According to ωB97M-V//ωB97X-D3(BJ), gaseous Hf(NCO) (name: (isocyanato)hafnium) has a Hf 5d AO contribution to the excess-electron MO (optimized anion) of 88 %, a share of the attached electron's orbital in the relaxed anion not accounted for by the isolated atoms' occupied shells of 9 % and a root-mean-square (RMS) radius of the orbital occupied by the extra electron in the geometry-optimized anion of 1.8 Å.

According to ωB97M-V//ωB97X-D3(BJ), gaseous HfCl3(OiPr) (name: trichloro(isopropoxo)hafnium) has a Hf 5d AO contribution to the excess-electron MO (optimized anion) of 59 %, a Hf 6s AO contribution to the excess-electron MO (optimized anion) of 25 %, a Cl 3p AO contribution to the excess-electron MO (optimized anion) of 7 %, a share of the attached electron's orbital in the relaxed anion not accounted for by the isolated atoms' occupied shells of 8 % and a root-mean-square (RMS) radius of the orbital occupied by the extra electron in the geometry-optimized anion of 1.8 Å.

At the ωB97M-V//ωB97X-D3(BJ) level, gaseous Hf(NH2)2 (name: diamidohafnium) (remark: more diffuse functions might bind the anion more) shows a Hf 5d AO contribution to the excess-electron MO (optimized anion) of 91 %, a share of the attached electron's orbital in the relaxed anion not accounted for by the isolated atoms' occupied shells of 8 % and a root-mean-square (RMS) radius of the orbital occupied by the extra electron in the geometry-optimized anion of 1.8 Å.

At the ωB97M-V//ωB97X-D3(BJ) level, gaseous HfCp(OMe) (name: (cyclopentadienyl)(methoxo)hafnium) shows a Hf 5d AO contribution to the excess-electron MO (optimized anion) of 76 %, a C 2p AO contribution to the excess-electron MO (optimized anion) of 13 %, a Hf 6s AO contribution to the excess-electron MO (optimized anion) of 6 % and a root-mean-square (RMS) radius of the orbital occupied by the extra electron in the geometry-optimized anion of 1.8 Å.

At the ωB97M-V//ωB97X-D3(BJ) level, gaseous HfFCl (name: chlorofluorohafnium) shows a Hf 5d AO contribution to the excess-electron MO (optimized anion) of 90 %, a share of the attached electron's orbital in the relaxed anion not accounted for by the isolated atoms' occupied shells of 6 % and a root-mean-square (RMS) radius of the orbital occupied by the extra electron in the geometry-optimized anion of 1.5 Å.

At the ωB97M-V//ωB97X-D3(BJ) level, gaseous HfCl4(thf) (name: tetrachloro(tetrahydrofuran)hafnium) shows a Hf 5d AO contribution to the excess-electron MO (optimized anion) of 64 %, a Hf 6s AO contribution to the excess-electron MO (optimized anion) of 11 %, a Cl 3p AO contribution to the excess-electron MO (optimized anion) of 11 %, a share of the attached electron's orbital in the relaxed anion not accounted for by the isolated atoms' occupied shells of 12 % and a root-mean-square (RMS) radius of the orbital occupied by the extra electron in the geometry-optimized anion of 1.8 Å.

According to ωB97M-V//ωB97X-D3(BJ), gaseous HfCpF3 (name: (cyclopentadienyl)trifluorohafnium) (remark: the ion is at best metastable) has a Hf 5d AO contribution to the excess-electron MO (optimized anion) of 56 %, a Hf 6s AO contribution to the excess-electron MO (optimized anion) of 26 %, a C 2p AO contribution to the excess-electron MO (optimized anion) of 7 %, a F 2p AO contribution to the excess-electron MO (optimized anion) of 5 %, a share of the attached electron's orbital in the relaxed anion not accounted for by the isolated atoms' occupied shells of 6 % and a root-mean-square (RMS) radius of the orbital occupied by the extra electron in the geometry-optimized anion of 1.9 Å.

According to ωB97M-V//ωB97X-D3(BJ), gaseous HfI2 (name: hafnium diiodide) has a Hf 5d AO contribution to the excess-electron MO (optimized anion) of 89 %, a Hf 6s AO contribution to the excess-electron MO (optimized anion) of 5 %, a share of the attached electron's orbital in the relaxed anion not accounted for by the isolated atoms' occupied shells of 6 % and a root-mean-square (RMS) radius of the orbital occupied by the extra electron in the geometry-optimized anion of 1.6 Å.

According to ωB97M-V//ωB97X-D3(BJ), gaseous HfCp2(OMe)2 (name: bis(cyclopentadienyl)dimethoxohafnium) (remark: more diffuse functions might bind the anion more; the ion is at best metastable) has a Hf 5d AO contribution to the excess-electron MO (optimized anion) of 49 %, a C 2p AO contribution to the excess-electron MO (optimized anion) of 34 %, an O 2p AO contribution to the excess-electron MO (optimized anion) of 5 %, a share of the attached electron's orbital in the relaxed anion not accounted for by the isolated atoms' occupied shells of 7 % and a root-mean-square (RMS) radius of the orbital occupied by the extra electron in the geometry-optimized anion of 2.1 Å.

According to ωB97M-V//ωB97X-D3(BJ), gaseous HfCl(NMe2) (name: chloro(dimethylamido)hafnium) has a Hf 5d AO contribution to the excess-electron MO (optimized anion) of 92 %, a share of the attached electron's orbital in the relaxed anion not accounted for by the isolated atoms' occupied shells of 7 % and a root-mean-square (RMS) radius of the orbital occupied by the extra electron in the geometry-optimized anion of 1.6 Å.

According to ωB97M-V//ωB97X-D3(BJ), gaseous HfCl4(OMe2) (name: tetrachloro(dimethyl ether)hafnium) has a Hf 5d AO contribution to the excess-electron MO (optimized anion) of 64 %, a Hf 6s AO contribution to the excess-electron MO (optimized anion) of 12 %, a Cl 3p AO contribution to the excess-electron MO (optimized anion) of 11 %, a share of the attached electron's orbital in the relaxed anion not accounted for by the isolated atoms' occupied shells of 12 % and a root-mean-square (RMS) radius of the orbital occupied by the extra electron in the geometry-optimized anion of 1.8 Å.

According to ωB97M-V//ωB97X-D3(BJ), gaseous HfCl3(NHMe) (name: trichloro(methylamido)hafnium) has a Hf 5d AO contribution to the excess-electron MO (optimized anion) of 59 %, a Hf 6s AO contribution to the excess-electron MO (optimized anion) of 26 %, a Cl 3p AO contribution to the excess-electron MO (optimized anion) of 5 %, a share of the attached electron's orbital in the relaxed anion not accounted for by the isolated atoms' occupied shells of 7 % and a root-mean-square (RMS) radius of the orbital occupied by the extra electron in the geometry-optimized anion of 1.8 Å.

At the ωB97M-V//ωB97X-D3(BJ) level, gaseous HfH2Cl (name: chlorodihydridohafnium) (remark: spin-contaminated) shows a Hf 5d AO contribution to the excess-electron MO (optimized anion) of 58 %, a Hf 6s AO contribution to the excess-electron MO (optimized anion) of 31 %, a H 1s AO contribution to the excess-electron MO (optimized anion) of 4 %, a share of the attached electron's orbital in the relaxed anion not accounted for by the isolated atoms' occupied shells of 6 % and a root-mean-square (RMS) radius of the orbital occupied by the extra electron in the geometry-optimized anion of 2.0 Å.

At the ωB97M-V//ωB97X-D3(BJ) level, gaseous Hf(NMe2)2(NEtMe) (name: bis(dimethylamido)(ethylmethylamido)hafnium) (remark: more diffuse functions might bind the anion more) shows a Hf 5d AO contribution to the excess-electron MO (optimized anion) of 51 %, a Hf 6s AO contribution to the excess-electron MO (optimized anion) of 35 %, a share of the attached electron's orbital in the relaxed anion not accounted for by the isolated atoms' occupied shells of 6 % and a root-mean-square (RMS) radius of the orbital occupied by the extra electron in the geometry-optimized anion of 2.5 Å.

According to ωB97M-V//ωB97X-D3(BJ), gaseous HfF2(NMe2)2 (name: bis(dimethylamido)difluorohafnium) (remark: the ion is at best metastable) has a Hf 5d AO contribution to the excess-electron MO (optimized anion) of 40 %, a Hf 6s AO contribution to the excess-electron MO (optimized anion) of 36 %, a N 2p AO contribution to the excess-electron MO (optimized anion) of 7 %, a share of the attached electron's orbital in the relaxed anion not accounted for by the isolated atoms' occupied shells of 12 % and a root-mean-square (RMS) radius of the orbital occupied by the extra electron in the geometry-optimized anion of 2.0 Å.

At the ωB97M-V//ωB97X-D3(BJ) level, gaseous HfH2 (name: hafnium dihydride) shows a Hf 5d AO contribution to the excess-electron MO (optimized anion) of 90 %, a Hf 6s AO contribution to the excess-electron MO (optimized anion) of 5 %, a share of the attached electron's orbital in the relaxed anion not accounted for by the isolated atoms' occupied shells of 5 % and a root-mean-square (RMS) radius of the orbital occupied by the extra electron in the geometry-optimized anion of 1.6 Å.

According to ωB97M-V//ωB97X-D3(BJ), gaseous Hf(SiH3)(OMe)3 (name: trimethoxo(silyl)hafnium) (remark: the ion is at best metastable) has a Hf 5d AO contribution to the excess-electron MO (optimized anion) of 54 %, a Hf 6s AO contribution to the excess-electron MO (optimized anion) of 21 %, a H 1s AO contribution to the excess-electron MO (optimized anion) of 5 %, a share of the attached electron's orbital in the relaxed anion not accounted for by the isolated atoms' occupied shells of 11 % and a root-mean-square (RMS) radius of the orbital occupied by the extra electron in the geometry-optimized anion of 2.1 Å.

At the ωB97M-V//ωB97X-D3(BJ) level, gaseous HfI(NMe2)2 (name: bis(dimethylamido)iodohafnium) shows a Hf 5d AO contribution to the excess-electron MO (optimized anion) of 52 %, a Hf 6s AO contribution to the excess-electron MO (optimized anion) of 38 %, a share of the attached electron's orbital in the relaxed anion not accounted for by the isolated atoms' occupied shells of 5 % and a root-mean-square (RMS) radius of the orbital occupied by the extra electron in the geometry-optimized anion of 2.2 Å.